Task: estimate the LAK on r2SCAN geometries result for a Zn atom (bonded to 4 O; 3.80 Å from the defect) at interstitial H (charge -1; as H on metal; nearest metals In at 1.7 Å, Zn at 3.2 Å, Ga at 3.4 Å, Ga at 3.7 Å and Zn at 3.8 Å) in amorphous InGaZnO4 of low density (4.75 g/cm³) (remark: such values missed their lab check; a learned potential made the glass; usually not the lowest form at this charge; the sign means little, as η is near 1).
Answer: zinc-67 quadrupolar coupling C_Q -18.0 MHz